DFT results

SevenNet-0 (machine-learned potential) gives Ag$_{2}$POF$_{5}$ [Imm2] (remark: without LO-TO splitting) a highest zone-center phonon of 931 cm⁻¹.